DFT results

With DFT (LDA), we obtain for Ge5C3 (P-43m, No. 215) a lowest optical-branch frequency at the BZ center (negative for an imaginary mode) of 138.3 cm^-1.
Calculations on Pb2TiHfO6 (P4/mmm, No. 123) with SevenNet-l3i5+D3(BJ) (machine-learned potential) yield a lowest optical-branch frequency at the BZ center (negative for an imaginary mode) of -210.3 cm^-1.
With MACE-MPA-0 (machine-learned potential), we obtain for Sn2ZrTiO6 (P4mm) (remark: doubtful: it relaxed to a cell whose proportions differ from the given one's by over 8%) a lowest optical-branch frequency at the BZ center (negative for an imaginary mode) of -38.72 cm^-1.
Calculations on Au2ClBr (P3m1, No. 156) with optB88-vdW yield a lowest optical-branch frequency at the BZ center (negative for an imaginary mode) of -42.65 cm^-1.
Calculations on Ti4VCrC4 (C2/m, No. 12) with DFT (LDA) yield a lowest optical-branch frequency at the BZ center (negative for an imaginary mode) of 180.4 cm^-1.
Calculations on TaVC2 (P4/mmm, No. 123) with DFT-PBEsol yield a lowest optical-branch frequency at the BZ center (negative for an imaginary mode) of 203.8 cm^-1.
With PET-OMAD-S+D3(BJ) (machine-learned potential), we obtain for SnBiSbTe4 (I-4m2, No. 119) a lowest optical-branch frequency at the BZ center (negative for an imaginary mode) of -62.81 cm^-1.
Calculations on MoTi2VO8 (Cmm2) with PET-OMat-S (machine-learned potential) yield a lowest optical-branch frequency at the BZ center (negative for an imaginary mode) of -115.9 cm^-1.
With DFT-PBEsol, we obtain for Pt2NCl (P-4m2) (+1.6% biaxial strain in the (001) plane) a lowest optical-branch frequency at the BZ center (negative for an imaginary mode) of 102.4 cm^-1.
Calculations on cubic perovskite cesium zinc trifluoride with DFT-PBEsol yield a lowest optical-branch frequency at the BZ center (negative for an imaginary mode) of 115.0 cm^-1, an orientationally averaged electronic relative permittivity εr,∞ of 2.850, a long-wavelength index of refraction (isotropic average) of 1.688 and a birefringence n∥ − n⊥ relative to the optic axis of 0.000.
With SevenNet-0 (machine-learned potential), we obtain for RhNiCuAl3 (Cmcm, No. 63) (remark: doubtful: it relaxed to a cell whose proportions differ from the given one's by over 8%) a lowest optical-branch frequency at the BZ center (negative for an imaginary mode) of -65.43 cm^-1.
With DFT-PBEsol, we obtain for B1 titanium carbide (under uniaxial strain of -1% in the [001] direction) a lowest optical-branch frequency at the BZ center (negative for an imaginary mode) of 536.5 cm^-1.
Calculations on WMo (Cmme, No. 67) ((001)-plane biaxial strain: -0.8%) with EAM (force field) yield a lowest optical-branch frequency at the BZ center (negative for an imaginary mode) of 99.69 cm^-1.
With PBE+D3(BJ), we obtain for a 2D form of gallium(II) sulfide a lowest optical-branch frequency at the BZ center (negative for an imaginary mode) of 70.89 cm^-1.
With DFT-PBEsol, we obtain for In5PAs4 (I-4) (+2% biaxial strain in the (001) plane, other dimensions held) a lowest optical-branch frequency at the BZ center (negative for an imaginary mode) of 60.08 cm^-1.
Calculations on HfMoN2F2 (P-4m2, No. 115) with DFT-PBEsol yield a lowest optical-branch frequency at the BZ center (negative for an imaginary mode) of 115.9 cm^-1.
With PBE+D3(BJ), we obtain for Bi2Te2ClI (P3m1, No. 156) a lowest optical-branch frequency at the BZ center (negative for an imaginary mode) of 20.02 cm^-1.
With PET-OMAD-S (machine-learned potential), we obtain for CdHgZnS3 (Imm2, No. 44) a lowest optical-branch frequency at the BZ center (negative for an imaginary mode) of 31.28 cm^-1.
With SevenNet-0+D3(BJ) (machine-learned potential), we obtain for ScInGa2O6 (R3, No. 146) a lowest optical-branch frequency at the BZ center (negative for an imaginary mode) of 145.1 cm^-1.
With PBE+D3(BJ), we obtain for TiBiO3 (R-3, No. 148) a lowest optical-branch frequency at the BZ center (negative for an imaginary mode) of 83.33 cm^-1.
With WC, we obtain for PdMg (P4/mmm, No. 123) a lowest optical-branch frequency at the BZ center (negative for an imaginary mode) of 241.1 cm^-1.
Calculations on WMoSe3Te (P3m1, No. 156) ([1-100] axis strained by -2.25%, remaining dimensions unchanged) with PET-OMat-S+D3(BJ) (machine-learned potential) yield a lowest optical-branch frequency at the BZ center (negative for an imaginary mode) of 24.27 cm^-1.
Calculations on MnP-type nickel monosilicide (Pnma, No. 62) with PET-OMat-S (machine-learned potential) yield a lowest optical-branch frequency at the BZ center (negative for an imaginary mode) of 156.6 cm^-1.
With DFT-PBE, we obtain for sodium lutetium sulfide (R-3m, No. 166) a lowest optical-branch frequency at the BZ center (negative for an imaginary mode) of 112.8 cm^-1, an orientationally averaged electronic relative permittivity εr,∞ of 5.231, a long-wavelength index of refraction (isotropic average) of 2.287 and a birefringence n∥ − n⊥ relative to the optic axis of -0.320.
With PET-OMat-S (machine-learned potential), we obtain for PtPdAuCd (P2/m, No. 10) a lowest optical-branch frequency at the BZ center (negative for an imaginary mode) of 65.09 cm^-1.
With MACE-MPA-0 (machine-learned potential), we obtain for Cd2SeTe (R3m, No. 160) a lowest optical-branch frequency at the BZ center (negative for an imaginary mode) of 29.76 cm^-1.
In experiments on ZrO2 (baddeleyite, P21/c) at ambient pressure, the size of the birefringence is 0.07 (greatest minus least index). In experiments on ZrO2 (tetragonal, P42/nmc), the refractive index is 2.05 (film, visible region, approximate). In experiments on ZrO2 (tetragonal, P42/nmc) at ambient pressure, the electronic permittivity is 4.9 (average over directions). With DFT (LDA), we obtain for zirconium dioxide (P42/nmc, No. 137) (pressure: 3 GPa) a lowest optical-branch frequency at the BZ center (negative for an imaginary mode) of 148.3 cm^-1, an orientationally averaged electronic relative permittivity εr,∞ of 5.614, a long-wavelength index of refraction (isotropic average) of 2.369 and a birefringence n∥ − n⊥ relative to the optic axis of -0.097.
With PET-OMAD-S (machine-learned potential), we obtain for ZrTiGe2 (P-6m2, No. 187) a lowest optical-branch frequency at the BZ center (negative for an imaginary mode) of 194.5 cm^-1.
Calculations on HAlO2 (Pmn21) with DFT-PBEsol (remark: doubtful) yield a lowest optical-branch frequency at the BZ center (negative for an imaginary mode) of 268.6 cm^-1.
Calculations on 2H-germanium (biaxially strained by -2.4% in the (10-10) plane, cell otherwise fixed) with DFT (LDA) (remark: doubtful: the k-mesh, or the interpolation on it, may be too coarse) yield a lowest optical-branch frequency at the BZ center (negative for an imaginary mode) of 37.94 cm^-1.
With SevenNet-0 (machine-learned potential), we obtain for KCrAs2S7 (C2, No. 5) a lowest optical-branch frequency at the BZ center (negative for an imaginary mode) of 38.29 cm^-1.
Calculations on breithauptite (NiSb) (P63/mmc) (+1% biaxial strain in the (0001) plane) with DFT-PBEsol yield a lowest optical-branch frequency at the BZ center (negative for an imaginary mode) of 125.2 cm^-1.